W4Mo4Cr (Fmmm), (100) surface, 8.8 Å film
functional: PBEsol
remark: doubtful
electronic DOS in a window of about ±0.2 eV centered on the Fermi energy: 0.798 states/eV per atom

Fe3 Ta2 Zr1 (P4/mmm, #123), (101) surface, 11.6 Å film
functional: PBEsol
surface energy per unit area: 2.90 J/m^2